{"formula": "Pb3ZrTi2O9", "sg": "Pm", "xc": "PBEsol", "remark": "doubtful", "CBM effective mass [m0]": 1.02}